{"formula": "MgZnO2 (Pmc21) with Ce on 12.5% of the Mg sites (2.6×10²¹ cm⁻³)", "case": "ordered alloy, periodic array of neutral dopants, at the undoped r2SCAN lattice, no spin-orbit coupling", "xc": "LAK on r2SCAN geometries", "remark": "not checked against measurements; the Fermi level is uncertain", "EF relative to the CB edge [eV]": 1.371}